When Os on the Al site in a-Al2O3 is calculated with HSE06 (remark: this method failed its lab check; a learned potential made the glass), the σ of ε(+3/+2) − E_VBM over sites is 0.41 eV, the σ of ε(+2/+1) − E_VBM over sites is 0.23 eV, the σ of ε(+1/0) − E_VBM over sites is 0.20 eV and the σ of ε(0/-1) − E_VBM over sites is 0.28 eV.
We ran HSE06 on Ga on Zr's site in amorphous ZrO2 (remark: this method failed its lab check; a learned potential made the glass) and found that its σ of ε(0/-1) − E_VBM over sites is 0.24 eV, its σ of ε(-1/-2) − E_VBM over sites is 0.32 eV, its σ of ε(-2/-3) − E_VBM over sites is 0.49 eV and its σ of ε(-1/-3) − E_VBM over sites is 0.26 eV.